DFT results

| Formula | Space group | System | Theory | Remark | ω_max(Γ) [cm^-1] | expt. |
|---|---|---|---|---|---|---|
| Al2Cd3Pt3 | Pmm2, orthorhombic | - | PET-OMAD-S (machine-learned potential) | without LO-TO splitting | 298 | - |
| Al2Cu3Ru3 | R-3m, rhombohedral | - | PET-OMat-S (machine-learned potential) | without LO-TO splitting | 298 | - |
| gamma′-Co3Ta | - | - | GGA-PBE | without LO-TO splitting | 256 | - |
| HfTiS4 | P-3m1 | - | r²SCAN+D3(BJ) | without LO-TO splitting | 368 | - |
| O9SnSr3Ti2 | P4/mmm, tetragonal | - | MACE-MPA-0 (machine-learned potential) | without LO-TO splitting | 751 | - |
| MoSe2 | - | nanosheet, biaxially strained in plane by +1% | DFT-LDA | without LO-TO splitting | 358 | - |
| rock-salt SnTe | Fm-3m, cubic | - | GGA-PBEsol | without LO-TO splitting | 35 | zone-centre TO phonon = 3.2 meV (rock salt, 4 K) |
| ordered Zr1.5Ti0.5O3Se | Pm, monoclinic | - | MACE-MPA-0+D3(BJ) (machine-learned potential) | without LO-TO splitting | 648 | - |